| Compound | System | Theory | Remark | Result |
|---|---|---|---|---|
| surface reaction TiBr$_4$(a) → TiBr$_3$(a) + Br(a) on the Si termination of TiSi(210) (unit cell axes b < c < a) | - | harmonic transition-state theory on r2SCAN+rVV10//rev-vdW-DF2 | the same calculation in rev-vdW-DF2 missed its lab check on barriers | log10 of the forward rate constant in s⁻¹ (200 °C) 12.0; log10 of the forward rate constant in s⁻¹ (300 °C) 12.1; log10 of the forward rate constant in s⁻¹ (400 °C) 12.2; log10 of the backward rate constant in s⁻¹ (300 °C, per site at unit coverages) 8.6; log10 of the reaction probability per collision from the gas (300 °C) 0.0 |
| the reaction CH3NH2* → CH2NH2* + H* on Mo(110) | - | harmonic transition-state theory on optB88-vdW//rev-vdW-DF2 | the same calculation in rev-vdW-DF2 missed its lab check on barriers | log10 of the forward rate constant in s⁻¹ (200 °C) 5.4; log10 of the forward rate constant in s⁻¹ (300 °C) 6.5; log10 of the forward rate constant in s⁻¹ (400 °C) 7.4; log10 of the backward rate constant in s⁻¹ (300 °C, per site at unit coverages) 2.1; log10 of the reaction probability per collision from the gas (300 °C) 0.0 |
| decomposition of surface-bound HCN to surface-bound CH and N on Ru(0001) with 7.9 coadsorbed F atoms per nm² | 1.02 nm² cell | harmonic transition-state theory on rev-vdW-DF2 | this method missed its lab check on clean surfaces' barriers; the layer rearranges into a higher form than its reference, and a lower one may exist; the barrier may be too low, as DFT didn't follow the whole path | log10 of the forward rate constant in s⁻¹ (200 °C) 3.6; log10 of the forward rate constant in s⁻¹ (300 °C) 5.1; log10 of the forward rate constant in s⁻¹ (400 °C) 6.2; log10 of the backward rate constant in s⁻¹ (300 °C, per site at unit coverages) -5.5 |
| the reaction RhCl(CO)2* + Si* → Rh(CO)2* + SiCl* on Rh(211) | - | harmonic transition-state theory on optB88-vdW//rev-vdW-DF2 | the same calculation in rev-vdW-DF2 missed its lab check on barriers; the barrier may be too low, as DFT didn't follow the whole path; a much lower path may exist | log10 of the forward rate constant in s⁻¹ (200 °C, per site at unit coverages) -3.0; log10 of the forward rate constant in s⁻¹ (300 °C, per site at unit coverages) -0.3; log10 of the forward rate constant in s⁻¹ (400 °C, per site at unit coverages) 1.6; log10 of the backward rate constant in s⁻¹ (300 °C, per site at unit coverages) -1.2 |
| dissociation step Mo(NH)(OH)(ad) → Mo(NH)(ad) + OH(ad) on β-Mo$_2$N(001) with mixed Mo/N termination | - | harmonic transition-state theory on optB88-vdW//rev-vdW-DF2 | the same calculation in rev-vdW-DF2 missed its lab check on barriers; the program warned about an electronic state | log10 of the forward rate constant in s⁻¹ (200 °C) -2.3; log10 of the forward rate constant in s⁻¹ (300 °C) 0.4; log10 of the forward rate constant in s⁻¹ (400 °C) 2.3; log10 of the backward rate constant in s⁻¹ (300 °C, per site at unit coverages) 11.6 |
| CH$_3$C(C)(CH$_3$)NH$_2$* dissociation into CH$_3$C(C)CH$_3$* and NH$_2$* on Ni(111) | - | harmonic transition-state theory on rev-vdW-DF2 | this method missed its lab check on barriers | log10 of the forward rate constant in s⁻¹ (200 °C) 3.0; log10 of the forward rate constant in s⁻¹ (300 °C) 4.9; log10 of the forward rate constant in s⁻¹ (400 °C) 6.2; log10 of the backward rate constant in s⁻¹ (300 °C, per site at unit coverages) 1.5 |
| CH$_2$CC* → CHCC* + H* on the Al-terminated θ-CuAl$_2$(001) surface | - | harmonic transition-state theory on rev-vdW-DF2 | this method missed its lab check on barriers; the surface itself rearranges | log10 of the forward rate constant in s⁻¹ (200 °C) -1.1; log10 of the forward rate constant in s⁻¹ (300 °C) 1.5; log10 of the forward rate constant in s⁻¹ (400 °C) 3.4; log10 of the backward rate constant in s⁻¹ (300 °C, per site at unit coverages) 5.5 |
| the reaction MoF* → Mo* + F* on Si-terminated tetragonal MoSi2(112) | - | harmonic transition-state theory on r2SCAN+rVV10//rev-vdW-DF2 | the same calculation in rev-vdW-DF2 missed its lab check on barriers | log10 of the forward rate constant in s⁻¹ (200 °C) 5.7; log10 of the forward rate constant in s⁻¹ (300 °C) 6.8; log10 of the forward rate constant in s⁻¹ (400 °C) 7.6; log10 of the backward rate constant in s⁻¹ (300 °C, per site at unit coverages) 7.4 |